Simulation summary

When an Al atom (bonded to C and 2 Cl, and to 3 Cu of the surface) of intact adsorbed AlMeCl2 on Cu(111) (clean surface) (surface coverage 1.14 nm⁻²) is calculated with RPBE ΔSCF on r2SCAN+rVV10 geometries (remark: not checked against measurements), the core-level Al 2p3/2 binding-energy shift (relative to Al bonded to C and 2 Cl in gaseous AlMeCl2, after adding the adsorbate-free surface's work function) is -3.43 eV.
We ran r2SCAN+rVV10 on WS2 (space group P63/mmc) (2H polytype, in shear on (0001) along [2-1-10], other stresses relaxed) and found that its volumetric strain at a shear strain of 1.4% is 0.0 %, its volumetric strain at a shear strain of 3.5% is 0.3 %, its volumetric strain at a shear strain of 5.2% is 0.6 %, its volumetric strain at a shear strain of 6.1% is 0.8 %, its volumetric strain at a shear strain of 7% is 1.0 % and its volumetric strain at a shear strain of 7.9% is 1.2 %.
When an ordered monolayer of the alkyne C8H6 (R-C≡CH → RCC* + ½ H2, R = phenyl) on unmodified platinum (111) (surface density 5 molecules per nm², 2 in each cell) is calculated with r2SCAN+rVV10 on rev-vdW-DF2 geometries (remark: not checked against measurements), the bare-substrate work function is 5.83 eV.
We ran hybrid DFT (HSE06) on rhodium at an interstitial site in corundum (aluminium oxide) (charge 0, spin 1/2, about C1 symmetry, nucleus: O with 4 Al at 1.89 to 2.01 Å and 1 Rh at 2.41 Å, 2.41 Å from the atom with the most spin) and found that its ¹⁷O A-tensor eigenvalue of smallest magnitude is -35.7 MHz, its ¹⁷O A-tensor eigenvalue of intermediate magnitude is -35.8 MHz, its oxygen-17 hyperfine interaction tensor eigenvalue farthest from zero is -58.2 MHz and its core spin-polarisation contribution to A_iso(¹⁷O) is 5.32 MHz.
When B at an Zr site in a-Ni50Zr50 (unweighted average over sites) is calculated with RPBE on r2SCAN geometries (remark: not checked against measurements; a learned potential made the glass; only 2 sites gave a value), the substitution energy with bulk B and bulk Zr as reference states is 0.27 eV.
We ran ωB97X-D3(BJ) on the gas-phase oxidative addition Pt(CH3)2(CO) + SiH2Cl2 → Pt(SiH2Cl)(CH3)2Cl(CO) and found that its entropy change of the reaction at 298 K and 1 bar is -176.7 J/(mol K) and its zero-point vibrational energy contribution to the heat of reaction is 7.1 kJ/mol.
We ran r2SCAN on HSE06 geometries on lanthanum at the hafnium position paired with sulfur at the oxygen position in monoclinic hafnium dioxide (space group P2_1/c) (charge 0, spin 1/2, on the O site with 3 Hf at a mean 2.08 Å, about C1 symmetry, nucleus: Hf with 6 O at 2.04 to 2.24 Å and 1 S at 2.45 Å, 2.45 Å from the atom with the most spin) (remark: this charge is never the stable one; the isotropic part lacks core polarization) and found that its Hf-177 isotropic HFCC is 6.22 MHz and its ¹⁷⁷Hf anisotropic hyperfine parameter b (A∥ = a + 2b) is 2.60 MHz.
We ran rev-vdW-DF2 on solid Mo(iPr-guan)(NtBu)2Cl (molecular crystal, sp. gr. C2/c, Z(primitive) = 4, assumed isotypic with the W analogue) and found that its average Mo–Cl bond length is 2.400 Å, its average Mo–N bond length is 1.959 Å, its smallest intermolecular Cl–H separation is 2.62 Å, its shortest nonbonded H...H distance between molecules is 2.18 Å and its smallest intermolecular C–H separation is 2.83 Å.
When the reaction Ir(C2H4)2(acac)* → Ir(CH3C(O)CC(CH3)O)(C2H4)2* + H* on Ir(211) precovered with 4.4 Al per nm² (1.82 nm² cell, acac: acetylacetonate) is calculated with optB88-vdW//rev-vdW-DF2 (remark: the same calculation in rev-vdW-DF2 missed its lab check on clean surfaces' barriers; the barrier may be far too high, as the path may not begin at the reactant's lowest pose), the energy of the activated complex relative to the reactant in the gas phase is -3.05 eV.
We ran RPBE//rev-vdW-DF2 on the dissociation of adsorbed MoO2Br2 into adsorbed MoO2Br and Br on the O-covered, Si-terminated Mo3Si(110) surface (11.8 O nm⁻²) (surface cell area 1.35 nm²) (remark: the surface itself rearranges; the layer rearranges into a higher form than its reference, and a lower one may exist; the layer has a lower arrangement that the search missed; the saddle has no imaginary mode on a rigid slab; the reactant is unbound in this method, so this means little) and found that its intrinsic activation energy of the surface step, from the adsorbed reactant is 0.37 eV.
When Pd on Ga's site in CuAu-ordered GaAlAs2 (space group P-4m2) (an ordered alloy) is calculated with r2SCAN with HSE06 band edges (remark: less sure for a partly filled d or f shell), the (+/0) defect level above the top of the valence band is 0.36 eV, the (+/0) defect level below the bottom of the conduction band is 1.48 eV, the (0/−) defect level above the top of the valence band is 0.77 eV, the (0/−) defect level below the bottom of the conduction band is 1.08 eV, the (−/2−) defect level above the top of the valence band is 1.41 eV and the (−/2−) defect level below the bottom of the conduction band is 0.44 eV.
When one impact of a neutral 50 eV Ar atom on (2×1)-reconstructed Si0.5Ge0.5(100) surface with every dimer atom capped by a single Cl (angle of incidence 75° (normal = 0°), 1.96 Å from Cl 2.0 Å above the top and 1.78 Å from Cl 1.9 Å above the top, 0 K, depth below the topmost host atom, negative for positions above it) is calculated with r2SCAN molecular dynamics (remark: one trajectory, not a mean), the increase in potential energy at t = 0.8 fs is -0.02 eV, the increase in potential energy at t = 5 fs is -0.02 eV, the increase in potential energy at t = 9.2 fs is -0.02 eV, the increase in potential energy at t = 13.4 fs is -0.02 eV, the increase in potential energy at t = 17.6 fs is -0.03 eV and the increase in potential energy at t = 21.7 fs is -0.03 eV.